Within r²SCAN, Rh₇Sb in Fm-3m, No. 225 is found to have a crystal density of 12.14 g cm⁻³, a formation energy ΔEcp relative to the most competing phases of 18 meV per atom, a cohesive energy of the solid of 5.20 eV/atom and a DOS at the Fermi level of 1.03 per eV per atom.
Zr₄BN₃ in Pm-3m, No. 221 was studied in r²SCAN+rVV10, where its crystal density equals 6.91 g cm⁻³, its formation energy ΔEcp relative to the most competing phases equals 22 meV per atom, its cohesive energy of the solid equals 7.30 eV/atom and its DOS at the Fermi level equals 0.30 per eV per atom.
PbLa₂O₂ in I4/mmm, No. 139 was studied in r²SCAN+rVV10, where its crystal density equals 7.19 g cm⁻³, its formation energy ΔEcp relative to the most competing phases equals -37 meV per atom, its cohesive energy of the solid equals 6.24 eV/atom and its DOS at the Fermi level equals 0.31 per eV per atom.
Within vdW-DF3-opt2, HgHfS₂ in P2/m, No. 10 is found to have a crystal density of 7.40 g cm⁻³, a formation energy ΔEcp relative to the most competing phases of 28 meV per atom and a DOS at the Fermi level of 0.22 per eV per atom.
Fe2VAl in Fm-3m was studied in PBEsol, where its crystal density equals 7.02 g cm⁻³, its formation energy ΔEcp relative to the most competing phases equals -104 meV per atom and its DOS at the Fermi level equals 0.07 per eV per atom.
Ni8AlB15O32 in P1 was studied in r²SCAN+U, where its crystal density equals 4.43 g cm⁻³ and its formation energy ΔEcp relative to the most competing phases equals 28 meV per atom.
normal spinel MgAl₂O₄ was studied in r²SCAN, where its crystal density equals 3.59 g cm⁻³, its formation energy ΔEcp relative to the most competing phases equals -41 meV per atom and its cohesive energy of the solid equals 6.15 eV/atom. In experiments on MgAl2O4 (Fd-3m), the density is 3.58 g/cm³ (293 K) and the cohesive energy is 6.101 eV per atom.
Within r²SCAN, ScSb₅ in P2₁/m, No. 11 is found to have a crystal density of 6.18 g cm⁻³, a formation energy ΔEcp relative to the most competing phases of 222 meV per atom, a cohesive energy of the solid of 2.93 eV/atom and a DOS at the Fermi level of 0.32 per eV per atom.
La₅PdSe₄ in I4/mmm, No. 139 was studied in r²SCAN, where its crystal density equals 6.51 g cm⁻³, its formation energy ΔEcp relative to the most competing phases equals 34 meV per atom, its cohesive energy of the solid equals 5.33 eV/atom and its DOS at the Fermi level equals 0.70 per eV per atom.
orthorhombic inverse perovskite Ca₃GeO in Pnma, No. 62 was studied in r²SCAN, where its crystal density equals 3.32 g cm⁻³, its formation energy ΔEcp relative to the most competing phases equals -21 meV per atom and its cohesive energy of the solid equals 4.34 eV/atom.
Within r²SCAN+U, orthorhombic Fe₂Mo₃O₁₂ is found to have a crystal density of 3.49 g cm⁻³ and a formation energy ΔEcp relative to the most competing phases of -12 meV per atom.
Within r²SCAN0, Ca7Mg24SnO32 in Fmmm is found to have a crystal density of 3.73 g cm⁻³ and a formation energy ΔEcp relative to the most competing phases of 156 meV per atom.
antifluorite K₂O was studied in r²SCAN, where its crystal density equals 2.43 g cm⁻³, its formation energy ΔEcp relative to the most competing phases equals -194 meV per atom and its cohesive energy of the solid equals 2.68 eV/atom. Experiment gives it a density of 2.32 g/cm³ (cubic, 293 K, listed as specific gravity) and a cohesive energy of 791 kJ/mol (atomization energy of the solid, per formula unit).
PrAgGa in Imm2, No. 44 was studied in r²SCAN, where its crystal density equals 7.71 g cm⁻³, its formation energy ΔEcp relative to the most competing phases equals 3 meV per atom and its DOS at the Fermi level equals 0.51 per eV per atom.
Within r²SCAN, BaMg₅Ge₂ in Immm, No. 71 is found to have a crystal density of 3.46 g cm⁻³, a formation energy ΔEcp relative to the most competing phases of 27 meV per atom, a cohesive energy of the solid of 2.65 eV/atom and a DOS at the Fermi level of 0.23 per eV per atom.
Within r²SCAN+rVV10, AgInSiSe₄ in I-4, No. 82 is found to have a crystal density of 5.30 g cm⁻³, a formation energy ΔEcp relative to the most competing phases of -3 meV per atom and a cohesive energy of the solid of 3.58 eV/atom.
Within r²SCAN, Ra₂AgScO₄ in P4/mmm, No. 123 is found to have a crystal density of 7.51 g cm⁻³, a formation energy ΔEcp relative to the most competing phases of -34 meV per atom and a cohesive energy of the solid of 5.26 eV/atom.
Within r²SCAN, Sc₁₆Zr₄₈C in I4/mmm, No. 139 (no spin) is found to have a crystal density of 5.63 g cm⁻³, a cohesive energy of the solid of 5.28 eV/atom and a DOS at the Fermi level of 1.446 per eV per atom.
Within r²SCAN, HfPt₂Zn in Pmmn, No. 59 is found to have a crystal density of 16.49 g cm⁻³, a formation energy ΔEcp relative to the most competing phases of -44 meV per atom, a cohesive energy of the solid of 5.79 eV/atom and a DOS at the Fermi level of 0.30 per eV per atom.
Within r²SCAN, Ti₃PtN in Cmcm, No. 63 is found to have a crystal density of 8.57 g cm⁻³, a formation energy ΔEcp relative to the most competing phases of 39 meV per atom, a cohesive energy of the solid of 6.22 eV/atom and a DOS at the Fermi level of 0.65 per eV per atom.
Li₃Cu₆Al in P2₁/m, No. 11 was studied in PBEsol, where its crystal density equals 5.84 g cm⁻³, its formation energy ΔEcp relative to the most competing phases equals 45 meV per atom and its DOS at the Fermi level equals 0.28 per eV per atom.
Within HSEsol, Cs₇MnPd₄I₂₄ in Cm, No. 8 is found to have a crystal density of 5.20 g cm⁻³ and a formation energy ΔEcp relative to the most competing phases of 45 meV per atom.
CeRhAl₄Si₂ in P4/mmm, No. 123 was studied in r²SCAN, where its crystal density equals 4.74 g cm⁻³, its formation energy ΔEcp relative to the most competing phases equals -51 meV per atom, its cohesive energy of the solid equals 4.81 eV/atom and its DOS at the Fermi level equals 0.31 per eV per atom.
Within r²SCAN, GaAlN₂ in Pna2₁, No. 33 is found to have a crystal density of 4.75 g cm⁻³ and a cohesive energy of the solid of 5.13 eV/atom.